Pt4AgZn5 (space group P4/mmm), neutral Zn vacancy (site 2 of 3), 40-atom cell
functional: DFT-PBEsol
electronic DOS in a window of about ±0.4 eV centered on the Fermi energy: 0.243 states/eV per atom

tetragonal Co1 Fe5 Mn1 Ni5 (space group P4mm), Cu(Ni) (site 2 of 5), with 5% copper
functional: DFT-r2SCAN
remark: doubtful: it relaxed to a cell whose proportions differ from the given one's by over 8%
electronic DOS in a window of about ±0.4 eV centered on the Fermi energy: 0.671 states/eV per atom
spin polarization near the Fermi level: -55.17 %
total magnetic moment per cell: 93.14 Bohr magnetons
largest on-site spin moment: 3.521 Bohr magnetons

orthorhombic Hg1 La4 Mg2 Sn1 (space group Pmmm)
functional: DFT-HSE06
electronic DOS in a window of about ±0.4 eV centered on the Fermi energy: 0.710 states/eV per atom
Voigt–Reuss–Hill shear modulus: 24.32 GPa
Hill-averaged Young's modulus: 61.53 GPa
VRH Poisson's ratio: 0.265
longitudinal wave velocity of the polycrystalline aggregate: 3.493 km/s
aggregate shear-wave velocity VS: 1.975 km/s

wolframite-type ScTaO4, Cr(Sc), 1/4 substitution
functional: DD-PBE0
calculated largest gap near EF: 4.774 eV
calculated ε(lowest unoccupied) − ε(highest occupied): 4.774 eV
total magnetic moment per cell: 3 Bohr magnetons
largest on-site spin moment: 2.620 Bohr magnetons

rhombohedral Cu3 F1 S3 Te1 (space group R3m), Al(Te), 1/4 substitution
functional: DFT-PBEsol
substitution energy E_sub: -3.39 eV

Fe4Pt2Pd3 (space group C2/m), (100) surface, 12.0 Å film
functional: DFT-HSE06
electronic DOS in a window of about ±0.2 eV centered on the Fermi energy: 0.366 states/eV per atom
largest on-site spin moment: 3.600 Bohr magnetons

Cs2CaSe2 (space group C2/c), neutral O interstitial, 30-atom cell
functional: DFT-PBEsol
displacement d_max of the most displaced host atom: 0.383 angstrom

Ni12CrGe5 (space group C2/m), close pair
functional: DFT-HSE06
remark: doubtful: it includes the strain energy of another functional's geometry
defect pairing energy (negative when pairing is favourable): 0.507 eV

Ru5Pt2 (space group Immm)
functional: DFT-PBEsol
volume per atom: 13.8 Å^3/atom

Y2HfN3 (space group I4/mmm), neutral Hf vacancy, 30-atom cell
functional: DFT-r2SCAN
mean outward relaxation of the nearest neighbours around the defect: 0.266 angstrom
displacement d_max of the most displaced host atom: 0.311 angstrom

tetragonal Au1 Ga3 Pd4 Sr2 (space group P-4m2)
functional: HSEsol
electronic DOS in a window of about ±0.4 eV centered on the Fermi energy: 0.380 states/eV per atom

trigonal Ir2 Ni1 Ru3 (space group P3m1), (11-20) surface, 6.7 Å thin film
functional: DFT-PBEsol
surface energy: 3.48 J/m²

tetragonal Br1 K3 O1 (space group P4/mbm)
functional: DFT-PBEsol
volume per atom: 27.5 Å^3/atom

orthorhombic Nb13 Rh3 (space group Amm2), Pt(Rh) (next to 11 Nb and 3 Rh), 1/6 substitution
functional: DFT-r2SCAN
electronic DOS in a window of about ±0.4 eV centered on the Fermi energy: 0.806 states/eV per atom

Ba2CuO4 (space group I4/mmm)
functional: PBEsol+DMFT
largest long-lived d-shell local moment in the paramagnetic state: 0.013 Bohr magnetons
largest unscreened (instantaneous) d-shell local moment: 0.888 Bohr magnetons

Ca2Ag3In2 (space group C2/m), (001) surface, 6.5 Å film
functional: DFT-r2SCAN
remark: doubtful
electronic DOS in a window of about ±0.2 eV centered on the Fermi energy: 0.390 states/eV per atom